Computed values

tetragonal molybdenum boron carbide (I-4m2) (-1% biaxial strain in the (001) plane) was studied in DFT (PBEsol), where its strain normal to the (001) plane equals 1.337 %.
Within DFT (PBE), Fe2CoPd (P4/mmm) (-1.5% biaxial strain in the (001) plane) is found to have a strain normal to the (001) plane of 1.922 %.
Within DFT (PBEsol), Zn2SeS (P-4m2) (+1% biaxial strain in the (001) plane) is found to have a strain normal to the (001) plane of -1.227 %.
Within DFT (PBEsol), tetragonal Ag3Li2 (I4/mmm) (+1.6% biaxial strain in the (001) plane) is found to have a strain normal to the (001) plane of -1.634 %.